DFT results

crystal; case; method; remark; zero-point correction ΔE_ZPE to the energy of reaction from isolated reactants to isolated products [eV]
(110) surface of silicon with every outermost atom terminated by a single hydrogen atom; "etch step (*Si)SiF3 + HF(g) + HF(g) → *SiH + HF(g) + SiF4(g) (HF breaking the last Si-Si back bond, with a second HF as the proton's relay; once the site has reacted with 2 HF), 1.25 nm² cell"; r²SCAN+rVV10; may include the relief of strain in an etched pit; 0.02